Calculated properties

cobalt monosilicide in Pnma, under uniaxial strain of -0.5% in the [010] direction by optB86b-vdW -> volume per atom 11.5 Å^3/atom
K2ZrH6 in P-62m by HSE -> volume per atom 12.9 Å^3/atom
ZnCdO4 in P21/c by optPBE-vdW -> volume per atom 11.6 Å^3/atom
ordered Hg0.6Zn0.4S in Imm2 by GGA-PBEsol -> volume per atom 22.7 Å^3/atom
ScZn5 in F-43m by DFT-LDA -> volume per atom 14.8 Å^3/atom
InGaAl2SbAs3 in Cm by r²SCAN -> volume per atom 20.9 Å^3/atom
NbRuSi in P-6m2, +3% biaxial strain in the (10-10) plane by rev-vdW-DF2 -> volume per atom 15.5 Å^3/atom
AuSbO4 in C2/c by r²SCAN -> volume per atom 16.6 Å^3/atom